Computed values

[r2SCAN] trigonal HgSeTeZn (space group No. 156): lattice parameter a = 4.304 Å, cell parameter along the c axis = 7.207 Å, crystallographic density D_x = 6.786 g/cm^3, average nearest-neighbor distance = 2.609 Å, mean separation ⟨d⟩ between tellurium and its 4 closest neighbors = 2.747 Å
[PBEsol] trigonal AlGa4InP6 (space group No. 156), 1/1 superlattice (remark: doubtful): electron effective mass m* = 0.40 m_e